When tetragonal AgGa5S8 (P-4) is calculated with HSE06, of the electrons alone, at long wavelengths, the Δn is 0.028 and the refr. index is 2.369.
We ran PBE0, of the electrons alone, at long wavelengths on tetragonal hafnium orthosilicate (I4_1/amd) and found that its Δn is 0.056 and its refr. index is 1.877.
We ran r2SCAN, of the electrons alone, at long wavelengths on Y2HfO5 (Pnma) and found that its Δn is 0.049 and its refr. index is 2.136.
When Pr2O2Te (I4/mmm) is calculated with HSE06, of the electrons alone, at long wavelengths, the Δn is 0.239 and the refr. index is 2.455.
We ran r2SCANh, of the electrons alone, at long wavelengths on rhombohedral K2W(O2)4 (R-3c) and found that its Δn is 0.004 and its refr. index is 1.589.
When B2 cesium chloride is calculated with PBE0, of the electrons alone, at long wavelengths, the Δn is 0.000 and the refr. index is 1.623. In experiments on it, the refractive index is 1.6398 (B2, at 589 nm).
We ran PBE0, of the electrons alone, at long wavelengths on tetragonal PbPdF4 (I4/mcm) and found that its Δn is 0.044 and its refr. index is 1.741.
When SrSnGeO5 (P-1) is calculated with r2SCAN, of the electrons alone, at long wavelengths, the Δn is 0.053 and the refr. index is 1.863.
When CaGe2O5 (P-1) is calculated with r2SCAN, of the electrons alone, at long wavelengths, the Δn is 0.060 and the refr. index is 1.883.
We ran HSE06, on the structure from r2SCAN+U, of the electrons alone, at long wavelengths on triclinic Cu5O2(AsO4)2 (P-1) and found that its Δn is 0.174 and its refr. index is 1.976.
When orthorhombic Gd3AlO6 (Cmc2_1) is calculated with HSE06, on the structure from r2SCAN+rVV10, of the electrons alone, at long wavelengths, the Δn is 0.018 and the refr. index is 1.920.
When cubic lanthanum(III) oxide (Ia-3) is calculated with r2SCAN, of the electrons alone, at long wavelengths, the Δn is 0.000 and the refr. index is 1.998. As measured, La2O3 (phase not stated) has a refractive index of 1.88 (at 525 nm, approximate, for 500-550 nm).
When tetragonal ordered Mg0.5Hg0.5S (I-42d) is calculated with HSEsol, of the electrons alone, at long wavelengths, the Δn is 0.023 and the refr. index is 2.299.
We ran r2SCANh, of the electrons alone, at long wavelengths on orthorhombic NaTlS2 (Pna2_1) and found that its Δn is 0.075 and its refr. index is 2.200.
When cubic HfO2 (Fm-3m) is calculated with r2SCAN, of the electrons alone, at long wavelengths, the Δn is 0.000 and the refr. index is 2.215. In the lab, HfO2 (phase not stated) shows a refractive index of 1.95 (infrared).
When orthorhombic GaAlO3 (Pna2_1) is calculated with r2SCAN, of the electrons alone, at long wavelengths, the Δn is 0.009 and the refr. index is 1.851.
We ran r2SCANh, of the electrons alone, at long wavelengths on orthorhombic Naples yellow (Ima2) and found that its Δn is 0.020 and its refr. index is 2.168.
We ran r2SCANh, of the electrons alone, at long wavelengths on orthorhombic SrNb2O4 (Pbcm) and found that its Δn is 1.079 and its refr. index is 2.760.
We ran r2SCAN, of the electrons alone, at long wavelengths on MgZn2N2 (P-3m1) and found that its Δn is 0.108 and its refr. index is 2.688.
When AgZn2GaS4 (I-42m) is calculated with HSE06, of the electrons alone, at long wavelengths, the Δn is 0.018 and the refr. index is 2.334.
We ran HSE06, of the electrons alone, at long wavelengths on La3YO6 (Ia-3) and found that its Δn is 0.000 and its refr. index is 1.925.
When Bi2SiO5 (Cmc21) is calculated with r2SCAN, of the electrons alone, at long wavelengths, the Δn is 0.142 and the refr. index is 2.135.
We ran HSE06, of the electrons alone, at long wavelengths on triclinic Sr6Nb2O11 (P1) and found that its Δn is 0.020 and its refr. index is 1.888.
We ran r2SCAN, of the electrons alone, at long wavelengths on Cu4HfTe4 (P-43m) and found that its Δn is 0.000 and its refr. index is 3.070.